Calculated properties

Q: What does r2SCAN give for MgLa3 in Pm-3m (remark: doubtful)?
A: The mean Fermi velocity is 3.673 10⁵ m/s.

Q: What does PBE give for body-centered cubic Ag?
A: The mean Fermi velocity is 13.77 10⁵ m/s.

Task: estimate the PBE result for ordered Hf0.5Zr0.5N in P-6m2, no. 187 ((10-10) biaxial strain, ε = +2.25%) (remark: doubtful).
Answer: mean Fermi velocity 4.677 10⁵ m/s

Task: estimate the PBEsol result for Mo3Pd in Pm-3m, no. 221 (remark: doubtful).
Answer: mean Fermi velocity 5.658 10⁵ m/s

Q: What does r2SCAN give for TiNbRu2 in Fm-3m?
A: The mean Fermi velocity is 3.524 10⁵ m/s, the shear modulus (Hill average) is 79.05 GPa, the Young's modulus (Hill average) is 213.8 GPa, the elastic constant C11 is 334.5 GPa, the elastic constant C12 is 195.0 GPa and the elastic constant C44 is 85.93 GPa.

Q: What does TPSS give for CaSn in Cmcm (+2% uniaxial strain along [001]) (remark: doubtful)?
A: The mean Fermi velocity is 3.995 10⁵ m/s.

Q: What does r2SCAN give for TaAgCo2 in P4/mmm, no. 123?
A: The mean Fermi velocity is 4.296 10⁵ m/s.

Task: estimate the rev-vdW-DF2 result for AgAl in P-3m1, no. 164 (remark: doubtful).
Answer: mean Fermi velocity 7.228 10⁵ m/s

Q: What does SCAN give for Sb in Pm-3m?
A: The mean Fermi velocity is 16.67 10⁵ m/s.

Q: What does PBEsol give for dhcp La in P6_3/mmc, no. 194 (remark: doubtful)?
A: The mean Fermi velocity is 2.468 10⁵ m/s.

Q: What does PBE give for L12 LaPd3 in Pm-3m, no. 221?
A: The mean Fermi velocity is 7.218 10⁵ m/s, the Drude plasma energy (mean over directions) is 4.447 eV and the resistivity times mean free path, ρλ (mean over directions) is 19.13 10⁻¹⁶ Ω m².

Task: estimate the LDA result for ZrN in P6_3/mmc, no. 194 (-0.5% uniaxial strain parallel to [0001]) (remark: doubtful).
Answer: mean Fermi velocity 4.752 10⁵ m/s

Q: What does LDA give for CdSnS2 in P4mm?
A: The mean Fermi velocity is 3.929 10⁵ m/s.

Q: What does PBE give for YNbMo2 in P2/m (remark: doubtful)?
A: The mean Fermi velocity is 3.599 10⁵ m/s.

Task: estimate the vdW-DF-cx result for BePbSTe in R3m (+1.2% uniaxial strain along [11-20]).
Answer: mean Fermi velocity 11.17 10⁵ m/s

Task: estimate the PBE+D3(BJ) result for PdTeSe in P3m1, no. 156 ((0001) biaxial strain, ε = +1.5%) (remark: doubtful).
Answer: mean Fermi velocity 5.759 10⁵ m/s